Computed values

| formula | symmetry | case | functional | integrated spin density summed over all Fe sites [electrons] | integrated spin density summed over all Ga sites [electrons] | integrated spin density summed over all Li sites [electrons] | integrated spin density summed over all O sites [electrons] |
|---|---|---|---|---|---|---|---|
| beta-Ga2O3 | C2/m | Fe on Ga's site next to Li on Ga's site, charge 0, spin 5/2, on the Ga site with 4 O at a mean 1.84 Å and the Ga site with 6 O at a mean 2.00 Å, about C1 symmetry | r2SCAN on HSE06 geometries | 3.38 | 0.02 | 0.00 | 1.60 |